Calculated properties

With r2SCAN, we obtain for LaSr3 (Pm-3m) (remark: doubtful: it includes the strain energy of another functional's geometry) an alloy formation energy referenced to the Fm-3m phases of strontium and lanthanum of 183.4 meV/atom.